First-principles data

Formula	Symmetry	System	Method	Volume [Å³ per atom]
ZnPd<sub>2</sub>Co	P4mm, No. 99	-	DFT-LDA	12.7
GeH2ClI	Pna21	at 6 GPa	r2SCAN+D3(BJ)	17.6